Computed values

We ran rev-vdW-DF2 on Ir(CH3NC(CH3)NCH2)(CO)2 adsorbed on the Al/Ir-terminated IrAl(110) surface and found that its closest Ir(ads)–Al(surf) contact is 2.42 Å, its shortest Ir_ads–Ir_surf distance is 2.76 Å, its closest C(ads)–Ir(surf) contact is 1.99 Å, its longest Ir-N bond length in the adsorbate is 2.12 Å, its longest C-N bond length in the adsorbate is 1.45 Å and its C-C bond length of the adsorbed species is 1.48 Å.